A (101)-oriented surface of β-Cu2HgI4 (film 5.6 angstroms in thickness) was studied in DFT (LDA), where its ionization potential equals 5.5 eV.
A (11-20)-oriented surface of Al3PAs2 (P3m1) (film 4.0 angstroms in thickness) was studied in DFT-PBE, where its ionization potential equals 5.8 eV.
A 2D sheet of 1T-PtSe2 (P-3m1) (1 ML) was studied in DFT (LDA), where its ionization potential equals 5.8 eV.
A 2D sheet of orthorhombic PdS2 (number of layers: 2) was studied in optB88-vdW, where its ionization potential equals 5.4 eV.
A (001)-oriented surface of ordered Ge0.5Si0.5O2 (C2) (film 6.3 angstroms in thickness) was studied in DFT-PBEsol, where its ionization potential equals 8.1 eV.
Within DFT-PBE, a (010)-oriented surface of ordered GeS0.5Te0.5 (Cm) (film 4.0 angstroms in thickness) is found to have an ionization potential of 5.0 eV.
Within RPBE, the (11-20) surface of ferroelectric LiTaO3 (R3c) (10.3 Å film) is found to have an ionization potential of 6.6 eV.
Within DFT-r2SCAN, a (10-10)-oriented surface of wurtzite InN (film 12.4 angstroms in thickness) is found to have an ionization potential of 5.3 eV.
A (100)-oriented surface of Ga2AlSbAs2 (Imm2) (film 8.3 angstroms in thickness) was studied in revTPSS, where its ionization potential equals 4.8 eV.
In the lab, AgCl (Fm-3m) shows an ionisation energy of 6 eV (photoemission threshold). The (001) surface of rock-salt AgCl (Fm-3m) (8.2 Å film) was studied in HSE06@PBE, where its ionization potential equals 6.6 eV.
Within HSE06@PBE, a (100)-oriented surface of Si2CN4 (Aea2) (film 8.3 angstroms in thickness) is found to have an ionization potential of 7.4 eV.
Experiment gives the (110) surface of GaAs (F-43m) an ionisation energy of 5.4 eV (single crystal, (110) face, cleaved surface, photoelectric yield spectra). A (110)-oriented surface of zinc-blende GaAs (F-43m) (film 4.1 angstroms in thickness) was studied in WC+SOC, where its ionization potential equals 5.3 eV.